Calculated properties

16-formula-unit rock-salt MgO supercell with 2 Y_Mg and 1 V_Mg, lowest arrangement found, stress-free, space group C2, pseudocubic axes a ≤ b ≤ c by r²SCAN+rVV10 (remark: not checked against measurements; includes local shifts around the defects) => avg. Mg polar shift ∥ a 0.000 angstrom, mean Mg polar displacement along the b axis 0.008 angstrom, polar displacement parallel to c averaged over magnesium sites 0.008 angstrom, polarization P from ionic displacements and formal charges 0.5 μC cm⁻²
bilayer of MoSiGeN4 (N-Ge-N-Mo-N-Si-N from the bottom) on MoSiGeN4 (N-Si-N-Mo-N-Ge-N from the bottom) in AbBcBbA AbBcBbA stacking, sites lettered from the bottom, anions in capitals by optB86b-vdW (remark: not checked against measurements) => energy difference from the AbBcBbA BcCaCcB stacking 61.49 meV per unit cell, distance from the top atomic plane of the lower layer to the bottom atomic plane of the upper layer 3.386 angstrom
reaction NH3* + F* → NH2* + HF* on Al-terminated D023-ZrAl3(110) by r²SCAN+rVV10//rev-vdW-DF2 (remark: the same calculation in rev-vdW-DF2 missed its lab check; a lower minimum lies just before the saddle) => activation barrier with respect to the separately adsorbed reactants 1.73 eV
wurtzite-structure GaN containing 16.7 at.% magnesium and 16.7 at.% hafnium relative to total cations, (0001) film at 0% biaxial strain, one quasi-random Ga32Mg8Hf8N48 cell by r²SCAN+rVV10 => (Z*11 + Z*22)/2 of N, mean, with axis 3 along c -2.69 e, mean Z*∥(N), parallel to c -2.87 e
reaction of PtH3F3 with H2 to form PtH4F2 and HF in the gas phase by ωB97M-V//ωB97X-D3(BJ) (remark: this method missed its lab check on transition metals' reaction enthalpies; a species has a lower, rearranged form; strong spin-orbit coupling is left out; a species is a high-lying triplet, not what would really form) => enthalpy change from reactants to products at 298 K -112.5 kJ mol⁻¹, reaction Gibbs energy ΔrG at 100 °C and 1 bar -122.6 kJ mol⁻¹, reaction Gibbs energy ΔrG at 200 °C and 1 bar -125.1 kJ mol⁻¹, reaction Gibbs energy ΔrG at 300 °C and 1 bar -127.5 kJ mol⁻¹, reaction Gibbs energy ΔrG at 400 °C and 1 bar -129.8 kJ mol⁻¹
fluorine-terminated germanium (110) with one Ge-F bond per top-layer atom, etch step (*Ge)(*GeF)GeF2 + HF(g) → (*Ge)GeF3 + *GeHF (HF breaking the Ge-Ge chain bond; once the site has reacted with 1 F2), 1.36 nm² cell by rev-vdW-DF2//r²SCAN+rVV10 (remark: not checked against measurements) => E_ads of the reactant (negative if bound) -0.38 eV, energy of reaction (infinitely separated reactants to product) -0.27 eV
surface-fluorinated monoclinic HfO2(-111) (F coverage: 18.3 atoms/nm²), ligand transfer F* + AlCl(CH3)2 → CH3* + AlFCl(CH3), which hands CH3 to a top Hf atom (originally bonded to 5 F and 3 O), 1.31 nm² cell by r²SCAN+rVV10 (remark: this method missed its lab check on barriers; a higher saddle may lie on the way; a more strongly bound state lies off this path; other bonds change too; the barrier may be largely the molecule's release from another site; the starting site has a lower form; the surface is metastable, as it has a lower form) => highest overall barrier between any state and a later state, with the desorption step counted 1.87 eV
H segregant at the Al-terminated Cu(111)/α-Al2O3(0001) coincidence interface, most stable site, one solute atom per 0.72 nm², matched at 13:4 surface cells, rotated by 13.9°, Al2O3 strained by -4.2% and -4.2% by r2SCAN (remark: an idealized interface, with no sites tried inside the Al2O3) => shortest H-O distance from the solute 0.97 angstrom, net Bader charge of the H solute 0.61 e, Voronoi atomic volume of segregated H 9.5 Å³
amorphous In-Ga-Zn-O (In:Ga:Zn = 3:1:1), O atom (bonded to 3 In; to 3 In and 1 Ga without the defect; 2.58 Å from the defect) at an O vacancy (charge +2; the missing O was bonded to 4 In; nearest metals In at 2.2 Å, In at 2.6 Å, In at 2.7 Å, In at 3.1 Å and In at 3.6 Å) by LAK on r²SCAN geometries (remark: such values missed their lab check; a learned potential made the glass) => C_Q(¹⁷O) 4.97 MHz
bare Cu(110), C atom (in C2H5; bonded to 3 H and C) of the adsorbed product of the step ZnEt2 → ZnEt* + Et*, coverage 0.93 per nm² by PBEsol ΔSCF on r²SCAN+rVV10 geometries (remark: not checked against measurements; the product may have lower forms) => C 1s core-level shift vs. C bonded to 3 H and C in gaseous DEZ (adsorbate-free surface work function added) -1.71 eV
SiH4* dissociation to SiH3* + H* on the Ru/Si termination of CsCl-type RuSi(110), Cl-precovered at 8.2 nm⁻², 0.97 nm² cell by r²SCAN+rVV10//rev-vdW-DF2 (remark: the same calculation in rev-vdW-DF2 missed its lab check on clean surfaces' barriers; the layer has a lower arrangement that the search missed; the surface itself rearranges; the layer rearranges into a higher form than its reference, and a lower one may exist; the search may have missed a lower arrangement of the layer; any barrier to entering the layer is left out) => energy of the activated complex relative to the reactant in the gas phase -0.23 eV
wurtzite-structure GaN containing 2.08 at.% lithium and 4.17 at.% hafnium relative to total cations, stress-free, one quasi-random Ga45Hf2LiN48 cell, lowest unconstrained path found for polarization reversal in 48 formula units by HSE06 on r²SCAN+rVV10 geometries (remark: not checked against measurements) => activation barrier for ferroelectric switching 101.2 meV per formula unit
Au on Ti's site in amorphous Ti42Si8N50, mean over sites by PBEsol on r²SCAN geometries (remark: not checked against measurements; a learned potential made the glass; some hops don't start from their lowest state; other atoms move most in some hops; only 1 site gave a value; sites were chosen for an easy hop of the host's atom) => vacancy-assisted diffusion activation energy measured from the Ti self-diffusion value (difference of migration barriers, less the binding to the vacancy) 0.89 eV
α-Al2O3 in R-3c, Pd on Al's site, charge -1, spin 1, about C3 symmetry, nucleus: Al with 6 O at 1.84 to 2.01 Å, 2.8 Å from the atom with the most spin, mean of 3 alike by HSE06 (remark: the isotropic part lacks core polarization) => principal ²⁷Al hyperfine coupling of smallest magnitude -1.46 MHz, ²⁷Al principal hyperfine constant Aii (middle in magnitude) -3.40 MHz, principal ²⁷Al hyperfine coupling of largest magnitude -3.56 MHz
uncoated GaN(10-10) substrate, ordered monolayer of the carboxylic acid C13H10O2 (R-COOH → RCOO* + H*, R = biphenyl-4-yl, H* on a surface anion) by optB88-vdW on rev-vdW-DF2 geometries (remark: this kind of calculation missed its lab check) => packing density with the lowest energy per molecule among 2.43, 3.04 and 4.06 3.04 molecules/nm²
polar orthorhombic Hf0.5Zr0.5O2(111) thin film (space group Pca2_1) with iridium (111) top and bottom electrodes shorted together, 6 cation planes thick, ordered alloy, fcc Ir strained to fit the film, abrupt single-domain model, polarization counted from cubic fluorite, with 1/2 O removed and 1/2 N added for each outermost cation at its top interface, polarized away from the top interface by PBEsol on r²SCAN+rVV10 geometries (remark: not checked against measurements; includes any change in the interface's reconstruction) => energy change from the stoichiometric interface (relative to O2 and N2 at 0 K, uncorrected) 2.38 eV per O replaced
the reaction (CH3)2NNH2* → CH3N(CH2)NH2* + H* on Ru(0001) precovered with 1.9 (MeCp) per nm², 1.59 nm² cell by rev-vdW-DF2 (remark: this method missed its lab check on clean surfaces' barriers) => activation energy from the adsorbed reactant 0.57 eV
unpassivated (110) face of rutile-structured SnO2, ordered monolayer of the thiol C11H22S (R-SH → RS* + H*, R = undec-10-enyl, H* on a surface anion), 2.33 molecules per nm², 1 per cell by BEEF-vdW on rev-vdW-DF2 geometries (remark: not checked against measurements; sensitive to the slab's thickness) => SAM formation energy per molecule vs the unfunctionalized surface and gas-phase precursor (negative if exothermic) -2.18 eV
ordered Hf0.5Zr0.5O2 in P-1, Ba substitutional on Zr (Ba_Zr), an ordered alloy, with the pure elements as reservoirs by r²SCAN with HSE06 band edges (remark: not converged with the cell's size; not checked against measurements) => formation energy (EF = Eg/2) 6.66 eV, stable charge state q at midgap EF -2 e
amorphous In-Ga-Zn-O (In:Ga:Zn = 2:1:3), nearest metal to an H on metal at an O vacancy holding one H (charge +1) by HSE06 on r²SCAN geometries (remark: such values missed their lab check; a learned potential made the glass; some sites include a lasting rearrangement of the glass) => ⁶⁷Zn nuclear quadrupole coupling constant C_Q (mean absolute value, 10 sites with Zn in that position) 20.1 MHz, ⁶⁷Zn C_Q magnitude (min of 10 Zn sites) 9.6 MHz, ⁶⁷Zn C_Q magnitude (max of 10 Zn sites) 29.8 MHz, spread (1 s.d.) in the absolute value of the nuclear quadrupole coupling constant C_Q of ⁶⁷Zn among 10 sites where the atom is zinc 7.1 MHz
rutile TiO2 with 3 Ti replaced by P and 1 by Li in a supercell of 16 formula units, lowest arrangement found, stress-free, space group P1 by PBEsol (remark: not checked against measurements; the rutile cell can't hold a distortion that may lower it) => lowest Γ-point optical phonon frequency (48-atom cell, no LO-TO splitting) 82 cm^-1, frequency of the highest zone-center optical mode (48 atoms per cell, no LO/TO splitting) 1086 cm^-1
4H-SiC, Sc substitutional on Si next to a Sc substitutional on Si (Sc_Si–Sc_Si), 4H polytype, charge -1, spin 1/2, on the quasi-cubic site of Si and the quasi-cubic site of Si, about C1 symmetry, nucleus: C with 4 Si at 1.87 to 1.90 Å, 2.85 Å from the atom with the most spin by r²SCAN on HSE06 geometries (remark: in a test radical the isotropic part was over 25% off the all-electron value) => ¹³C Fermi contact term a 17.4 MHz, ¹³C anisotropic hyperfine parameter b (A∥ = a + 2b) 7.50 MHz
O vacancy with added 2 H near the interface of amorphous Al2O3 on SnO(001), 2.7 Å into the SnO from interface 1 by HISS (remark: one site in one model; not checked against measurements) => total energy gain from adding 2 free H atoms, charge state 0 throughout 4.27 eV
β-Si3N4(0001) with NH2 at 6.0 × 10¹⁴ cm⁻² and NH at 6.0 × 10¹⁴ cm⁻², reaction N-WF3(NH2)2* + NH3 → N-WF2(NH2)3* + HF (co-reactant's ligand exchange; following N-H* + WF6 → N-WF5* + HF and then N-WF5* + NH3 → N-WF4(NH2)* + HF and then N-WF4(NH2)* + NH3 → N-WF3(NH2)2* + HF; the grafted W is bonded to one N of the surface; one surface proton has also moved), 1.50 nm² cell by rev-vdW-DF2//r²SCAN+rVV10 (remark: r2SCAN+rVV10 missed its lab check on barriers; a higher saddle may lie on the way; other bonds change too) => ΔE‡ relative to the adsorbed reactants 0.91 eV, overall barrier height including desorption, max(Ej − Ei) over all states i and later states j 1.68 eV
α-cristobalite SiO2(101) surface with 4.9 single silanol groups per nm², band of the La-O stretch of OH bonded to La (one mode per cell) at the reacting site before the step La-O-H* + HfCl4 → La-O-HfCl3* + HCl (earlier: LaCp3 binds at O-H and loses Cp as CpH, then H2O replaces the grafted group's Cp with OH, releasing CpH (twice)), 1.6 nm² cell by rev-vdW-DF2 (remark: such values missed their lab check in r2SCAN+rVV10; other bonds also changed, which the equation doesn't show; less sure, as it couples to atoms that were held) => ν̃_harm 525 cm^-1
ordered Mg0.5Zn0.5Se in P-4m2, interstitial Au (Au_i), an ordered alloy by DD-RSH-CAM (remark: a lower state may be missing; a charge may not be stable; this method missed its lab check on levels) => ZPL position for hole capture by a center of charge 0 2.98 eV, lattice relaxation energy for hole capture by the 0 charge state 0.50 eV, photoluminescence peak energy for radiative recombination of a valence-band hole with the defect in charge state 0 2.48 eV, emission linewidth at 300 K for hole capture by the 0 charge state 0.39 eV
Ta2N in P-31m, Zr substitutional on Ta (Zr_Ta), rich limits set by the pure elements or spontaneous vacancies, ignoring other compounds by r2SCAN (remark: not checked against measurements) => defect formation energy of dissolved Zr, Ta-rich chemical potentials, bulk Zr reference -0.62 eV, defect formation energy of dissolved Zr, N-rich chemical potentials, bulk Zr reference -2.16 eV
amorphous indium-zinc oxide (1:3 In:Zn), In atom (bonded to 6 O; 3.77 Å from the defect) at an O vacancy with one H 3.7 Å away (charge -1; as H on metal; the missing O was bonded to 4 Zn; the metals nearest to the vacant site are Zn at 1.3 Å, Zn at 1.7 Å, Zn at 1.7 Å, Zn at 2.8 Å and In at 3.3 Å) by HSE06 on r²SCAN geometries (remark: such values missed their lab check, which had only other elements; a learned potential made the glass; it may ionize in a larger cell; metals trap two of the electrons, and in HSE06 such forms are almost never as stable as charge +1; includes a lasting rearrangement of the glass) => ¹¹⁵In NQCC (C_Q) -132 MHz
ordinary Ga–O bond near the interface between the Al2O3 film and the Al0.25Ga0.75N(0001) surface, 0.1 Å into the amorphous Al2O3 from interface 1, the Ga face, (0001), of Al0.25Ga0.75N against Al2O3, total charge 0, reaction: Ga-O + H2 → Ga-H + H-O by HISS (remark: one path at one site in one model; not checked against measurements) => energy of the initial state with respect to the neutral site plus free H2 1.78 eV, transition-state energy relative to the isolated neutral site and gas-phase H2 2.61 eV, EFS − E(site⁰) − E(H2, gas) 2.14 eV
bare amorphous InGaZnO4, recoil ejection of O from the surface, kick along the outward normal to the O atom, which has 2 O-Ga bonds to the surface and lies 0.38 Å below the highest atom, 1.16 nm² cell at 0 K by PBEsol on r²SCAN geometries (remark: not checked against measurements; a learned potential made the glass) => ΔE for removal of neutral O to infinity (all atoms frozen) 6.60 eV
adsorbate-free (100) surface of Si0.5Ge0.5 with p(2×2)-ordered tilted dimers, reacted BCl3 (split into BCl2 (on Ge) and Cl (on Si)), coverage 0.82 per nm² by r²SCAN on r²SCAN+rVV10 geometries (remark: one random arrangement of the alloy; other products may be lower) => ΔE_vac relative to the adsorbate-free surface 0.12 eV
F-covered Rh(100) at a coverage of 7.0 F atoms/nm², starting from the clean surface, reaction HF(g) → F(surface) + 1/2 H2(g), 1.15 nm² cell by RPBE//r²SCAN+rVV10 (remark: r2SCAN+rVV10 missed its lab check) => ΔEr averaged over coverage from 0 to this value 0.27 eV